{"formula": "Sr2Zn3", "sg": "Immm", "xc": "r2SCAN+D4", "DOS near EF (about ±0.2 eV) [states/eV per atom]": 0.533}
{"formula": "Nb2W3Mo4", "sg": "P-3m1", "case": "under biaxial strain of +0.5% in the (0001) plane", "xc": "HISS", "DOS near EF (about ±0.2 eV) [states/eV per atom]": 0.272, "energy difference ΔE with respect to the unstrained lattice [meV per atom]": 1.077, "average in-plane stress (tensile positive) [GPa]": 2.214}
{"formula": "KNi2Se2", "sg": "I4/mmm", "case": "at 8 GPa", "xc": "r²SCAN", "DOS near EF (about ±0.2 eV) [states/eV per atom]": 0.938, "orientationally averaged unscreened plasma frequency [eV]": 3.592, "intraband plasma energy for polarisation parallel to the basal plane [eV]": 3.949, "Drude plasma energy ħω_p along the c axis [eV]": 2.743, "orientation-averaged ρλ product [10⁻¹⁶ Ω m²]": 12.49, "resistivity–mean free path product in the basal plane [10⁻¹⁶ Ω m²]": 9.834}
{"formula": "rhodium aluminide", "sg": "P4_2/mmc", "xc": "WC", "DOS near EF (about ±0.2 eV) [states/eV per atom]": 0.656}
{"formula": "Ba2TiSnS6", "sg": "Fm-3m", "xc": "r²SCAN", "DOS near EF (about ±0.2 eV) [states/eV per atom]": 0.184}
{"formula": "HfAlSi", "sg": "Fdd2", "xc": "HSE", "DOS near EF (about ±0.2 eV) [states/eV per atom]": 0.496}
{"formula": "PtSeTe", "sg": "C2/m", "xc": "DFT-LDA", "DOS near EF (about ±0.2 eV) [states/eV per atom]": 0.395}
{"formula": "Nb2PtPd", "sg": "P4/mmm", "xc": "r2SCAN-L", "DOS near EF (about ±0.2 eV) [states/eV per atom]": 0.745}